{"formula": "gas-phase reaction ZnHEt → ZnH2 + C2H4", "xc": "ωB97M-V//PBE0-D3(BJ)", "remark": "not checked against measurements", "ΔH‡_298K for a single step [kJ mol⁻¹]": 184.7, "Δ‡G (one step, 298 K, 1 bar) [kJ mol⁻¹]": 188, "Δ‡G (one step, 500 K, 1 bar) [kJ mol⁻¹]": 190, "Δ‡G (one step, 700 K, 1 bar) [kJ mol⁻¹]": 192}